Calculated properties

When a vanadium-for-niobium substitution (next to 12 Cr, 3 Nb and 1 W) in trigonal Nb3WCr8 in P3m1 (1 out of 9) is calculated with r2SCAN+rVV10, the density of states within about 0.4 eV of the Fermi level is 1.120 states/eV per atom.
We ran DFT (r2SCAN) on the tetragonal Sc2Ti2Sn2O(100) surface in I4/mmm (slab thickness = 8.2 Å) and found that its surface energy is 1.45 J/m².
When the trigonal Ba7Sr4Ca(10-10) surface in P-3m1 (slab thickness = 17.5 Å) is calculated with r2SCAN+D3(BJ)-ATM, the work function is 2.35 eV.
We ran DFT (r2SCAN) on an aluminum-for-carbon substitution (Al_C) in monoclinic CsCOF3 in P2_1/c (12.5% Al doping) and found that its net spin moment of the cell is 1 μB and its largest spin moment on one atom is 0.782 μB.
We ran PET-MAD-S 1.6 (machine-learned potential) on trigonal MgAu2AgAl2 in P-3m1 and found that its elastic constant C44 is 22.68 GPa, its Poisson's ratio (Hill average) is 0.348, its longitudinal speed of sound in a polycrystal is 3.835 km/s, its transverse speed of sound in a polycrystal is 1.850 km/s and its elastic Debye temperature is 241.4 K.
We ran HSE12s on the trigonal CdHgS2(11-20) surface in P3m1 (slab thickness = 6.2 Å) and found that its ionization energy is 6.54 eV.
We ran DSH on a boron-for-carbon substitution (B_C) in tetragonal TiSiC2 in P-4m2 (1 out of 16) and found that its calculated widest gap near the Fermi level is 1.460 eV, its calculated gap between filled and empty levels is 1.460 eV, its net spin moment of the cell is 1 μB and its largest spin moment on one atom is 0.313 μB.
We ran DFT (r2SCAN) on a neutral Sc interstitial in Sc7P3 in P63mc (40-atom cell, Sc-rich) and found that its formation energy is 3.63 eV.
When a phosphorus-for-selenium substitution (P_Se) in rhombohedral Be3ZnS3Se in R3m (1 out of 4) is calculated with hybrid DFT (HSE06) (remark: doubtful), the net spin moment of the cell is 0.000 μB and the largest spin moment on one atom is 0.000 μB.
We ran OFR2 on tetragonal Cu2InGaSe4 in I-4 and found that its formation energy is -0.40 eV per atom.
When the monoclinic CaZn3Ge2(100) surface in C2/m (slab thickness = 21.5 Å) is calculated with PET-MAD-S 1.6 (machine-learned potential), the surface energy is 0.89 J/m².
When the rhombohedral SnGe8C(11-20) surface in R3m (slab thickness = 7.9 Å) is calculated with hybrid DFT (HSE06), the calculated smallest direct gap is 0.225 eV.
When the monoclinic Cs2BaCd2Te4(010) surface in C2/m (slab thickness = 9.4 Å) is calculated with DFT-PBEsol, the surface energy is 0.37 J/m².
When orthorhombic IrCu in Fddd is calculated with PET-OMat-S (machine-learned potential), the bulk modulus is 233 GPa.
We ran hybrid DFT (HSE06) on an iron-for-manganese substitution (Fe_Mn) in tetragonal YMnCrSi2 in I-4m2 (1 out of 5) (remark: doubtful: the run may have ended in a false, metastable or unconverged electronic or spin state) and found that its substitution energy is 0.49 eV.
When monoclinic V6Ga2CN in C2/m is calculated with DFT-PBEsol, the density of states within about 0.4 eV of the Fermi level is 0.733 states/eV per atom and the energy of mixing from V3GaC and V3GaN in the Cmcm structure is -1.454 meV/atom.